Calculated properties

NaErSe2 (R-3m)
functional: DFT-PBEsol
net magnetic moment μ: 0.73 μB/atom

Sc3InAl2N6 (P3m1)
functional: TASK
hole conductivity effective mass (directional harmonic mean): 0.685 m₀